Computed values

Task: estimate the ωB97M-V//r2SCAN+rVV10 with a CCSD(T) cluster correction result for the etch step (*Ge)(*Si)(*SiH)SiF + HF(g) → (*Ge)(*SiH)SiF2 + *SiH (HF breaking the Si-Si back bond; Ge in place of one of the site's Si neighbours) on Si(100)-(2×1), with one H on each dimer atom (1.18 nm² cell) (remark: r2SCAN+rVV10 missed its lab check on barriers).
Answer: reaction barrier with respect to the adsorbed reactant 1.90 eV, relative energy of the transition state, with the separated reactants as zero 1.56 eV and E_a,rev 2.37 eV

Task: estimate the rev-vdW-DF2//r2SCAN+rVV10 result for the reaction O-[C3H9Si]* + Ru(acac)3 → O-Ru(acac)2* + [C3H9Si]acac (Ru(acac)3 = tris(acetylacetonato)ruthenium) at a full inhibitor layer of (dimethylamino)trimethylsilane (bound by SiMe3(NMe2) + H* → SiC3H9* + C2H7N; 2.8 per nm²) on amorphous SiO2 surface bearing 4.1 OH groups per nm² (supercell area of 1.45 nm²) (remark: not checked against measurements; crowded by its periodic images; from a constrained structure, not a true saddle; one patch of a glass that a learned potential made; the slab has a lower form).
Answer: energy barrier with respect to the adsorbed state 4.34 eV

Q: What does HSE06-D3(BJ)//r2SCAN+rVV10 give for the reaction N-H* + RuCpEt(CO)2 → N-Ru(C5H5)(CO)2* + C2H6 (RuCpEt(CO)2 = dicarbonyl(cyclopentadienyl)(ethyl)ruthenium) on amorphous Si3N4 with 4.3 NH2 and 4.3 NH per nm² (1.16 nm² cell) (remark: r2SCAN+rVV10 missed its lab check on barriers; its edge-sharing tetrahedra may be unusually reactive; one patch of a glass that a learned potential made; the slab has a lower form)?
A: The energy barrier with respect to the adsorbed state is 2.32 eV and the transition-state level, with the zero of energy at the separated reactants is 1.41 eV.

Q: What does r2SCAN+rVV10 give for the reaction H* + H* → H2(g) (recombinative desorption) at neighbouring atoms of two dimers in one row (Ge-H and Ge-H) on Si(001)-(2×1), bare except at the reaction site (surface supercell of 2.36 nm²) (remark: this method missed its lab check on barriers; a state with two lone dangling bonds may have a lower, spin-polarized form)?
A: The E_act is 1.64 eV and the ΔE‡_rev (adsorbed products) is 0.49 eV.